DFT results

Task: estimate the optB88-vdW//r²SCAN+rVV10 result for the reaction O-H* + Mn(iPr-amd)2 → O-Mn(iPr-amd)* + HiPr-amd (Mn(iPr-amd)2 = bis(N,N'-diisopropylacetamidinato)manganese) at a full inhibitor layer of (dimethylamino)trimethylsilane (bound by SiMe3(NMe2) + H* → SiC3H9* + C2H7N; 2.8 per nm²) on amorphous SiO2 with 4.1 OH per nm² (1.45 nm² cell) (remark: not checked against measurements; a higher saddle may lie on the way; one patch of a glass that a learned potential made; the slab has a lower form).
Answer: E_TS relative to the separated reactants 1.89 eV and ΔE‡ (from the adsorbed state) 3.18 eV

Q: What does rev-vdW-DF2//r²SCAN+rVV10 give for the reaction HfCp(OMe)3 → C8H13HfO3* + H* (by C-H scission; HfCp(OMe)3 = (cyclopentadienyl)trimethoxohafnium) at a full inhibitor layer of butanethiol (bound by BuSH → C4H9S* + ½ H2; 6.1 per nm²) on bare W(110) (1.48 nm² cell) (remark: not checked against measurements; from a constrained structure, not a true saddle; the inhibitors move aside, over an unknown barrier)?
A: The E_TS relative to the separated reactants is 5.69 eV, the ΔE‡ (from the adsorbed state) is 6.07 eV and the shift of the transition-state energy by the inhibitor, inhibited less uninhibited surface, each at its best site is 8.36 eV.

Task: estimate the r²SCAN+rVV10 result for the reaction [C4H9S]* + HfCl4 → Cl* + [C4H9S]HfCl3* at a full inhibitor layer of butanethiol (bound by BuSH + OH* → C4H9S* + H2O; 3.8 per nm²) on hydroxylated monoclinic HfO2(-111), with 2.3 terminal OH and 2.3 bridging OH per nm² (1.31 nm² cell) (remark: not checked against measurements; the top may be a constrained point on the way into the layer; the top of the way in, as none of the reaction's own was located).
Answer: E_TS relative to the separated reactants -0.33 eV

Q: What does RPBE//r²SCAN+rVV10 give for the reaction C4H11O3Si* + H2O → Si(nBu)(OH)3 + OH* at a full inhibitor layer of butyltrihydroxysilane (bound by Si(nBu)(OH)3 → SiC4H11O3* + ½ H2; 5.1 per nm²) on clean ruthenium (0001) surface (slab cell with a surface area of 1.57 nm²) (remark: r2SCAN+rVV10 missed its lab check on layers' densities and losses; a lower path may exist)?
A: The E_TS relative to the separated reactants is 1.50 eV.

Q: What does rev-vdW-DF2//r²SCAN+rVV10 give for the reaction O-H* + MoO2Cl2 → O-MoO2Cl* + HCl at a full inhibitor layer of (dimethylamino)dimethyl(octyl)silane (bound by SiMe2(nOct)(NMe2) + H* → SiC10H23* + C2H7N; 2.7 per nm²) on amorphous Al2O3 with 7.2 OH per nm² (1.11 nm² cell) (remark: not checked against measurements; an unconfirmed saddle; one patch of a glass that a learned potential made; the slab has a lower form)?
A: The E_TS relative to the separated reactants is 0.95 eV and the ΔE‡ (from the adsorbed state) is 1.53 eV.

Task: estimate the optB88-vdW//r²SCAN+rVV10 result for the reaction Ru(EtCp)(dmpd) → Ru(dmpd)* + EtCp* (Ru(EtCp)(dmpd) = (2,4-dimethylpentadienyl)(ethylcyclopentadienyl)ruthenium) at a full inhibitor layer of butanethiol (bound by BuSH → C4H9S* + ½ H2; 6.1 per nm²) on clean copper (111) surface (slab cell with a surface area of 1.48 nm²) (remark: not checked against measurements; a surface atom is drawn up, over an unknown barrier; from a constrained structure, not a true saddle; its electronic state is in doubt).
Answer: E_TS relative to the separated reactants 3.33 eV, ΔE‡ (from the adsorbed state) 3.93 eV and shift of the transition-state energy by the inhibitor, inhibited less uninhibited surface, each at its best site 2.99 eV

Task: estimate the HSE06-D3(BJ)//r²SCAN+rVV10 result for the reaction N-H* + Ru(EtCp)2 → N-Ru(EtCp)* + EtCpH (Ru(EtCp)2 = bis(ethylcyclopentadienyl)ruthenium) at a full inhibitor layer of (3-aminopropyl)triethoxysilane (bound by APTES → SiC9H22NO3* + H*; 1.7 per nm²) on non-crystalline Si3N4 with 4.3 surface NH2 and 4.3 surface NH per square nanometer (slab cell with a surface area of 1.16 nm²) (remark: not checked against measurements; an unconfirmed saddle; its edge-sharing tetrahedra may be unusually reactive; one patch of a glass that a learned potential made; the reference layer relaxed to a lower form; the slab has a lower form).
Answer: E_TS relative to the separated reactants 2.09 eV, ΔE‡ (from the adsorbed state) 2.99 eV and shift of the transition-state energy by the inhibitor, inhibited less uninhibited surface, each at its best site 0.41 eV

Q: What does rev-vdW-DF2//r²SCAN+rVV10 give for the reaction [C2H2N3]* + Mo(CO)6 → [C2H2N3]Mo(CO)5* + CO at a full inhibitor layer of 1,2,4-triazole (bound by triazole → C2H2N3* + ½ H2; 5.6 per nm²), less one molecule per cell, on bare TiN(100) surface (slab cell with a surface area of 1.78 nm²) (remark: not checked against measurements; from a constrained structure, not a true saddle)?
A: The E_TS relative to the separated reactants is 0.74 eV and the ΔE‡ (from the adsorbed state) is 1.41 eV.